{"compound": "CrPCl", "system": "two-dimensional structure, 180°-twisted bilayer, P-on-Cl stacking", "method": "LDA", "remark": "doubtful", "workfunction [eV]": 6.32}
{"compound": "Co2PdPtNi2", "space_group": "P3m1", "system": "1 + 1 superlattice", "method": "LDA", "density of electronic states g(E) within roughly 0.4 eV on either side of the Fermi level [states/eV per atom]": 1.271, "spin polarization ratio near the Fermi energy [%]": -59.68, "maximum local spin moment [Bohr magnetons]": 1.762}
{"compound": "TaMo2", "space_group": "#69", "method": "EAM (force field)", "volume [A^3/atom]": 16.3}
{"compound": "AlBN2", "space_group": "#156", "method": "GW (G0W0@PBE)", "calculated E_gap [eV]": 5.60}
{"compound": "NiPdSi2", "space_group": "#11", "method": "PBE", "density of electronic states g(E) within roughly 0.4 eV on either side of the Fermi level [states/eV per atom]": 0.319}
{"compound": "Ni2BC", "space_group": "#51", "system": "superlattice with 1/1 periodicity", "method": "MACE-MPA-0 (machine-learned potential)", "incompressibility [GPa]": 262}
{"compound": "LaGdGe2Sn2", "space_group": "#119", "system": "superlattice with 1/1 periodicity", "method": "LDA+U", "maximum local spin moment [Bohr magnetons]": 6.966}
{"compound": "PtPdTe2Se2", "space_group": "#6", "method": "PBE+D3(BJ)", "density of electronic states g(E) within roughly 0.4 eV on either side of the Fermi level [states/eV per atom]": 0.392}
{"compound": "wolframite-type ScNbO4", "space_group": "P2/c", "method": "MACE-MPA-0 (machine-learned potential)", "volume [A^3/atom]": 12.1}
{"compound": "FeCoPt2B4", "space_group": "#6", "method": "LDA", "formation energy from the elements [eV atom⁻¹]": -0.25}
{"compound": "HfSSe", "space_group": "P3m1", "method": "LDA", "volume [A^3/atom]": 21.9}
{"compound": "Sb2Te3", "system": "two-dimensional structure, bilayer, 0° twist, Te atop Te", "method": "r²SCAN", "electron affinity (EA) [eV]": 4.06}
{"compound": "ordered Zn0.5Cd0.5Te", "space_group": "#156", "system": "superlattice with 3/3 periodicity", "method": "GLLB-SC", "hole eff. mass (directional harmonic avg.) [m_0]": 0.253}
{"compound": "GaB2N3", "space_group": "P3m1", "method": "r²SCAN", "mass density [g/cm³]": 4.814, "mean nearest-neighbor separation [Å]": 1.594, "a-axis length [Å]": 2.777, "lattice constant c [Å]": 6.889, "average distance d_avg from Ga to the 4 nearest atoms [Å]": 1.853}
{"compound": "B2CTe", "system": "two-dimensional structure, parallel bilayer, B-on-Te stacking", "method": "rev-vdW-DF2", "remark": "doubtful", "workfunction [eV]": 3.33}
{"compound": "HfZrTi2Si4", "space_group": "#6", "system": "superlattice with 1/1 periodicity", "method": "PET-OMat-S (machine-learned potential)", "formation energy from the elements [eV atom⁻¹]": -0.80}
{"compound": "Pb2Sn2Se2TeS", "space_group": "#123", "system": "superlattice with 2/2 periodicity", "method": "SevenNet-l3i5 (machine-learned potential)", "formation energy from the elements [eV atom⁻¹]": -0.42}
{"compound": "Ag3Au3InSn", "space_group": "#156", "system": "superlattice with 2/2 periodicity", "method": "PET-OMAD-S (machine-learned potential)", "volume [A^3/atom]": 18.1}
{"compound": "Hf2N2IBr", "system": "two-dimensional structure", "method": "r2SCAN+rVV10", "remark": "doubtful: it includes the strain energy of another functional's geometry", "formation energy from the elements [eV atom⁻¹]": -1.93}
{"compound": "Pd", "method": "PBE", "a-axis length [Å]": 3.941, "mass density [g/cm³]": 11.55, "mean nearest-neighbor separation [Å]": 2.787, "average distance d_avg from Pd to the 12 nearest atoms [Å]": 2.787, "experiment": "a = 3.891 Å (fcc), density = 12.02 g/cm³ (at STP)"}
{"compound": "ordered NbMo1.5W1.5", "space_group": "#166", "system": "superlattice with 2/2 periodicity", "method": "r²SCAN", "density of electronic states g(E) within roughly 0.4 eV on either side of the Fermi level [states/eV per atom]": 0.433}
{"compound": "ordered Si0.5Ge0.5O2", "space_group": "#65", "system": "superlattice with 1/1 periodicity", "method": "HSE06@PBE", "calculated E_gap [eV]": 4.62}
{"compound": "TiSe2", "space_group": "I-42d", "method": "PBEsol", "formation energy from the elements [eV atom⁻¹]": -0.79}
{"compound": "NbS2", "system": "sheet, two layers, turned 180°, S over a hollow", "method": "PBE+D3(BJ)", "workfunction [eV]": 6.12}